{"formula": "Zr2Hf4C3N3", "sg": "Pmm2, orthorhombic", "case": "neutral Zr vacancy defect (site 2 of 2), calculated in a cell of 24 atoms", "xc": "DFT (PBEsol)", "density of states N(E) averaged over approximately EF ± 0.4 eV [states/eV per atom]": 0.140}
{"formula": "ScZn2Mg10", "sg": "P-1, triclinic", "case": "long dopant–dopant distance", "xc": "DFT-LDA", "density of states N(E) averaged over approximately EF ± 0.4 eV [states/eV per atom]": 0.417, "energy of the pair relative to the two isolated defects [eV]": -0.081}
{"formula": "Ru4Cu4V", "sg": "I4/mmm, tetragonal", "xc": "r2SCAN meta-GGA", "density of states N(E) averaged over approximately EF ± 0.4 eV [states/eV per atom]": 0.862}
{"formula": "Bi5PtSr8", "sg": "I-4, tetragonal", "case": "neutral N interstitial, calculated in a cell of 28 atoms", "xc": "DFT (PBEsol)", "density of states N(E) averaged over approximately EF ± 0.4 eV [states/eV per atom]": 0.232}
{"formula": "AlCu2Ag", "sg": "P4mm, tetragonal", "case": "neutral Cu vacancy defect (9-fold site), calculated in a cell of 32 atoms", "xc": "DFT-LDA", "density of states N(E) averaged over approximately EF ± 0.4 eV [states/eV per atom]": 0.273}
{"formula": "ZnNi4Sc", "sg": "F-43m, cubic", "case": "neutral Ni vacancy defect, calculated in a cell of 24 atoms", "xc": "mBEEF", "density of states N(E) averaged over approximately EF ± 0.4 eV [states/eV per atom]": 0.742}
{"formula": "Ti6PtNiSi8", "sg": "Pm", "xc": "r2SCAN meta-GGA", "density of states N(E) averaged over approximately EF ± 0.4 eV [states/eV per atom]": 0.561}
{"formula": "TaHf3Sc4N8", "sg": "R-3m, rhombohedral", "case": "O substitutional on N (next to 3 Hf and 3 Sc), substituted fraction x = 1/16", "xc": "r2SCAN meta-GGA", "density of states N(E) averaged over approximately EF ± 0.4 eV [states/eV per atom]": 0.252}
{"formula": "ZnFr2F5", "sg": "P4/mmm, tetragonal", "xc": "OFR2", "density of states N(E) averaged over approximately EF ± 0.4 eV [states/eV per atom]": 0.615}
{"formula": "AgZr2S4", "sg": "Fd-3m, cubic", "xc": "r2SCAN+D3(BJ)-ATM", "density of states N(E) averaged over approximately EF ± 0.4 eV [states/eV per atom]": 0.395}
{"formula": "hexagonal Sb2Te", "sg": "P-3m1", "xc": "HSE06 hybrid DFT", "remark": "doubtful", "density of states N(E) averaged over approximately EF ± 0.4 eV [states/eV per atom]": 0.111}
{"formula": "Ga5Co4Rh", "sg": "P4/mmm, tetragonal", "case": "neutral Rh vacancy defect, calculated in a cell of 40 atoms", "xc": "r2SCAN meta-GGA", "density of states N(E) averaged over approximately EF ± 0.4 eV [states/eV per atom]": 0.450, "spin polarization ratio near the Fermi energy [%]": 13.92, "net μ_spin per cell [μB]": 8.077, "largest local magnetic moment (spin contribution) [μB]": 0.746}
{"formula": "ordered LaZn2Sn0.5Ge1.5", "sg": "P-4m2, tetragonal", "case": "neutral Ge vacancy defect (5-fold site), calculated in a cell of 30 atoms", "xc": "r2SCAN meta-GGA", "density of states N(E) averaged over approximately EF ± 0.4 eV [states/eV per atom]": 0.276}
{"formula": "RhNiMo2Ti4", "sg": "P4/mmm, tetragonal", "xc": "DFT (PBEsol)", "density of states N(E) averaged over approximately EF ± 0.4 eV [states/eV per atom]": 0.643, "ΔH_mix relative to Ti2MoNi (Fm-3m) and Ti2MoRh (Fm-3m) [meV/atom]": -5.454}
{"formula": "In7AgBa2", "sg": "P-4m2, tetragonal", "case": "neutral In vacancy defect (site 3 of 5), calculated in a cell of 30 atoms", "xc": "HSE06 hybrid DFT", "density of states N(E) averaged over approximately EF ± 0.4 eV [states/eV per atom]": 0.334}
{"formula": "Al2AgMn", "sg": "P4/mmm, tetragonal", "xc": "HISS", "density of states N(E) averaged over approximately EF ± 0.4 eV [states/eV per atom]": 0.229, "spin polarization ratio near the Fermi energy [%]": -1.99, "largest local magnetic moment (spin contribution) [μB]": 3.735}